First-principles data

r2SCAN predicts that Cd2 Cs1 Na2 O4 Rb1 [C2] (remark: doubtful: the cell and its end members may not have kept one structure) has an energy of mixing from RbNaCdO2 and CsNaCdO2 in the C2/c structure of 3.866 meV/atom.